First-principles data

| Crystal | Case | Method | Remark | Result |
|---|---|---|---|---|
| gas-phase protolysis Ti(CH3)2Cp2 + HCOOH → Ti(HCOO)(CH3)Cp2 + CH4 | - | ωB97X-D3(BJ) | - | reaction entropy at 298 K and 1 bar -24.0 J/(mol K); zero-point contribution to the reaction enthalpy -1.6 kJ/mol |
| protolytic elimination of HCl from Al(OH)2Cl + H2O to form Al(OH)3 in the gas phase | - | ωB97X-D3(BJ) | - | reaction entropy at 298 K and 1 bar -16.1 J/(mol K); zero-point contribution to the reaction enthalpy -6.2 kJ/mol |
| formation of Ta(CH2)(CH3)2Cl2 and HBr from Ta(CH3)3Cl2 and a free Br atom via gas-phase abstraction | - | ωB97X-D3(BJ) | - | reaction entropy at 298 K and 1 bar 40.3 J/(mol K); zero-point contribution to the reaction enthalpy -18.4 kJ/mol |
| homogeneous gas reaction SiH2I2 + SiHCl → SiH2ISiHClI (bond insertion) | - | ωB97X-D3(BJ) | - | reaction entropy at 298 K and 1 bar -159.9 J/(mol K); zero-point contribution to the reaction enthalpy 9.5 kJ/mol |
| gas-phase formation of RuO(SiHCl2)F3 and HF from RuOF4 and SiH2Cl2 by silylation | - | ωB97X-D3(BJ) | a species has a lower, rearranged form | reaction entropy at 298 K and 1 bar -2.6 J/(mol K); zero-point contribution to the reaction enthalpy -2.7 kJ/mol |
| the gas-phase oxidative addition MoHCp(CO)2 + CH4 → MoH2(CH3)Cp(CO)2 | - | ωB97X-D3(BJ) | the path may end in a higher isomer of the product | reaction entropy at 298 K and 1 bar -150.3 J/(mol K); zero-point contribution to the reaction enthalpy 4.2 kJ/mol |
| gas-phase reaction of the precursor Ir(hfac)(CO)2 with the co-reactant SiH2Cl2, giving Ir(SiH2Cl)(hfac)Cl(CO)2 by oxidative addition | hfac: hexafluoroacetylacetonate | ωB97X-D3(BJ) | - | reaction entropy at 298 K and 1 bar -172.4 J/(mol K); zero-point contribution to the reaction enthalpy 2.1 kJ/mol |
| gas-phase reaction HfCpCl3 + Si(OH)(OSiH3)3 → HfCp(OH)Cl2 + SiCl(OSiH3)3 | second reactant: a molecular model of a lone silanol; surface modeled: silica | ωB97X-D3(BJ) | - | reaction entropy at 298 K and 1 bar -4.9 J/(mol K) |
| the gas-phase ligand exchange Ni(tmeda)Cl2 + SiH(CH3)3 → NiH(tmeda)Cl + SiCl(CH3)3 | tmeda: tetramethylethylenediamine | ωB97X-D3(BJ) | a ground state's spin is unsure | reaction entropy at 298 K and 1 bar 8.1 J/(mol K); zero-point contribution to the reaction enthalpy -4.4 kJ/mol |
| formation of Si(CH3)3 and HCl from SiH(CH3)3 and a free Cl atom via gas-phase abstraction | - | ωB97X-D3(BJ) | - | reaction entropy at 298 K and 1 bar 27.5 J/(mol K); zero-point contribution to the reaction enthalpy -6.4 kJ/mol |
| gas-phase formation of Ta(SiH3)(CH3)2Cl2 and SiH3CH3 from Ta(CH3)3Cl2 and Si2H6 by silylation | - | ωB97X-D3(BJ) | - | reaction entropy at 298 K and 1 bar 9.5 J/(mol K); zero-point contribution to the reaction enthalpy 2.7 kJ/mol |
| gas-phase abstraction pathway from In(CH3)3 + NH2 to In(CH2)(CH3)2 + NH3 | - | ωB97X-D3(BJ) | - | reaction entropy at 298 K and 1 bar 3.4 J/(mol K); zero-point contribution to the reaction enthalpy 6.6 kJ/mol |
| gas-phase reaction Cu(dmap)2 + CH3 → Cu(CH3N(CH3)CH2C(CH3)O)(dmap) + CH4 | dmap: 1-dimethylamino-2-propoxide | ωB97X-D3(BJ) | - | reaction entropy at 298 K and 1 bar 8.2 J/(mol K); zero-point contribution to the reaction enthalpy 3.4 kJ/mol |
| gas-phase oxidative addition Ir(EtCp)(CO) + SiH2Cl2 → IrH(SiHCl2)(EtCp)(CO) | - | ωB97X-D3(BJ) | - | reaction entropy at 298 K and 1 bar -201.8 J/(mol K); zero-point contribution to the reaction enthalpy 8.0 kJ/mol |
| ligand-exchange reaction NbBr5 + Al(N(CH3)2)3 → Nb(N(CH3)2)Br4 + Al(N(CH3)2)2Br in the gas phase | - | ωB97X-D3(BJ) | - | reaction entropy at 298 K and 1 bar 31.0 J/(mol K); zero-point contribution to the reaction enthalpy 1.3 kJ/mol |
| gas-phase oxidative addition Ir(MeCp) + H2S → IrH(MeCp)(SH) | - | ωB97X-D3(BJ) | - | reaction entropy at 298 K and 1 bar -172.9 J/(mol K); zero-point contribution to the reaction enthalpy 13.6 kJ/mol |
| gas-phase abstraction Ir(MeCp)(chd) + Cl → Ir(cyclo[CH2CHCHCHCHCH])(MeCp) + HCl | chd: 1,3-cyclohexadiene | ωB97X-D3(BJ) | - | reaction entropy at 298 K and 1 bar 31.0 J/(mol K); zero-point contribution to the reaction enthalpy -20.2 kJ/mol |
| gas-phase protolysis Ru(CH3)Cp(CO)2 + HCOOH → Ru(HCOO)Cp(CO)2 + CH4 | - | ωB97X-D3(BJ) | - | reaction entropy at 298 K and 1 bar -32.6 J/(mol K); zero-point contribution to the reaction enthalpy -5.6 kJ/mol |
| gas-phase ligand exchange between SiH3I and BH3 to form SiH4 and BH2I | - | ωB97X-D3(BJ) | - | reaction entropy at 298 K and 1 bar -0.4 J/(mol K); zero-point contribution to the reaction enthalpy -0.4 kJ/mol |
| gas-phase oxidative-addition pathway from MoI4 + HI to MoHI5 | - | ωB97X-D3(BJ) | - | reaction entropy at 298 K and 1 bar -147.5 J/(mol K); zero-point contribution to the reaction enthalpy 9.2 kJ/mol |
| gas-phase ligand exchange Rh(acac)(cod) + AlCl3 → Rh(cod)Cl + Al(acac)Cl2 | acac: acetylacetonate, cod: 1,5-cyclooctadiene | ωB97X-D3(BJ) | - | reaction entropy at 298 K and 1 bar 18.2 J/(mol K); zero-point contribution to the reaction enthalpy 0.6 kJ/mol |
| protolytic elimination of HCl from SiCl3OH + H2O to form SiCl2(OH)2 in the gas phase | - | ωB97X-D3(BJ) | - | reaction entropy at 298 K and 1 bar -2.7 J/(mol K); zero-point contribution to the reaction enthalpy -5.3 kJ/mol |
| gas-phase abstraction pathway from ReF6 + SiCl3 to ReF5 + SiCl3F | - | ωB97X-D3(BJ) | - | reaction entropy at 298 K and 1 bar 1.2 J/(mol K); zero-point contribution to the reaction enthalpy 4.3 kJ/mol |
| the gas-phase ligand exchange W(CH3)2F4 + Al(CH3)3 → W(CH3)3F3 + Al(CH3)2F | - | ωB97X-D3(BJ) | - | reaction entropy at 298 K and 1 bar 3.7 J/(mol K); zero-point contribution to the reaction enthalpy 5.2 kJ/mol |